Crystal, Symmetry, System, Theory, Remark, Result
Cu5Ge, "C2/m, monoclinic", "(100) slab, t_film = 3.8 Å", r²SCAN+SOC, -, mean density of states in a window of roughly ±0.2 eV centred on EF 0.353 states/eV per atom
FeCoPt2, "I4/mmm, tetragonal", "(100) slab, t_film = 7.5 Å", HSE06, -, mean density of states in a window of roughly ±0.2 eV centred on EF 0.275 states/eV per atom; spin polarization near EF -47.48 %; maximum atom-resolved spin moment 3.606 μB
Sc8Ta, "I4/mmm, tetragonal", "(001) slab, t_film = 9.0 Å", SOGGA, -, mean density of states in a window of roughly ±0.2 eV centred on EF 1.649 states/eV per atom
YScPd2Ga2, "P-3m1, trigonal", "(11-20) slab, t_film = 8.8 Å", HSE06, -, mean density of states in a window of roughly ±0.2 eV centred on EF 0.554 states/eV per atom
LaTiAlGe2, "I-4m2, tetragonal", "(100) slab, t_film = 8.1 Å", PBEsol, -, mean density of states in a window of roughly ±0.2 eV centred on EF 0.818 states/eV per atom
Ni7In3, "C2/m, monoclinic", -, r²SCAN+rVV10, -, mean density of states in a window of roughly ±0.2 eV centred on EF 0.750 states/eV per atom
Fe2Zr3Si4, -, "(010) thin film, thickness: approx. 8 Å, indexing: ordered cell, substitution: Co for outermost Fe", r2SCAN, -, mean density of states in a window of roughly ±0.2 eV centred on EF 0.502 states/eV per atom; spin polarization near EF -11.98 %; maximum atom-resolved spin moment 1.789 μB
Zr2MnRh, P4/mmm, "(110) surface, 9.0 Å film", HISS, doubtful, mean density of states in a window of roughly ±0.2 eV centred on EF 0.513 states/eV per atom